Simulation summary

a single Sr adatom on free-standing monolayer h-BN with an H-terminated six-atom ring vacancy (6 rim atoms, one H each) (adsorption site, 72-atom periodic sheet) was studied in HSE06+rVV10 on r2SCAN+rVV10 geometries, where its ε<sub>HOMO</sub> relative to E<sub>vac</sub> on the atom's side equals -3.45 eV and its lowest unoccupied eigenvalue aligned to the electrostatic vacuum potential on the atom's side equals -1.79 eV.
Within r2SCAN+rVV10, the etch step (*N)2(*NH)SiF + H2O(g) → (*N)2SiF(OH)···*NH2 (H2O adding across the Si-N back bond (to *NH); biaxially strained by +2%) on β-Si3N4(0001) with 6.0 NH2 and 6.0 NH per nm² (1.56 nm² cell) is found to have a final-state length of the newly formed Si–O bond of 1.73 angstrom and a final-state length of the newly formed N–H bond of 1.02 angstrom.
A surface Si atom (bonded to 3 Si, and to N of the adsorbate; 0.2 Å below the adsorbate-free surface's top heavy atom) beside intact adsorbed SiMe3(NHSiMe3) on bare Si(100), with buckled dimers (p(2×2)) (coverage 0.85 per nm²) was studied in r2SCAN on r2SCAN+rVV10 geometries (remark: at best metastable, as a reacted form is lower), where its atoms-in-molecules (AIM) charge on Si in the ground state equals 0.27 e and its atoms-in-molecules (AIM) charge on Si with the core vacancy present and its charge counted equals -0.54 e.
gaseous In(OEt) (name: ethoxoindium) was studied in ωB97M-V//ωB97X-D3(BJ), where its O 2p character of the orbital vacated on vertical ionization equals 51 %, its In 5s character of the orbital vacated on vertical ionization equals 24 %, its In 5p character of the orbital vacated on vertical ionization equals 10 %, its C 2p character of the orbital vacated on vertical ionization equals 8 % and its r<sub>rms</sub> of the orbital vacated on vertical ionisation equals 2.0 angstrom.
the reaction cyclo[C(CH(CH3)2)CH(O)CHC(CH2)CHCH]* + O* → cyclo[C(C(CH3)2)CH(O)CHC(CH2)CHCH]* + OH* on Ru(0001) was studied in rev-vdW-DF2 (remark: not checked against measurements), where its reaction energy relative to isolated adsorbed species, without coadsorbate interactions equals 0.69 eV.
TaCp(NH)(CO)2 adsorbed on N-terminated ε-TaN(10-11) was studied in rev-vdW-DF2 (remark: some starts fell apart, so it may be short-lived), where its longest intra-adsorbate C-C bond length equals 1.43 angstrom, its maximum C-O bond length within the adsorbate equals 1.42 angstrom and its Ta–N bond length in the adsorbate equals 2.14 angstrom.
SiH<sub>2</sub>I<sub>2</sub> on hydroxylated monoclinic ZrO<sub>2</sub>(-111) with 4.5 bridging OH per nm² (non-dissociative adsorption, θ = 0.75 nm⁻²) was studied in rev-vdW-DF2//r2SCAN+rVV10 (remark: not checked against measurements; at best metastable, as a reacted form is lower in r2SCAN+rVV10; a bond of the surface opens), where its E<sub>ad</sub> (negative values indicate attraction to the surface) equals -1.64 eV.
An In atom (bonded to 4 O; to 5 O without the defect; 2.62 Å from the defect) at an O vacancy holding two H (charge +2; as one H on metal and a hydroxyl; the missing O was bonded to 2 In and 1 Zn; nearest metals In at 1.9 Å, Zn at 2.3 Å, In at 2.6 Å, Ga at 2.9 Å and Ga at 3.3 Å) in a-In–Ga–Zn–O with cation ratio In:Ga:Zn = 3:2:1 was studied in r²SCAN (remark: not checked against measurements; a learned potential made the glass; without the cell's charged background, about 0.2 eV higher per unit of positive charge; with the core hole its sign may differ), where its In 1s BE shift (initial state only) vs. mean In BE of the defect-free film equals 0.21 eV and its initial-state chemical shift of the In 1s XPS binding energy from the same atom's defect-free value equals 0.60 eV.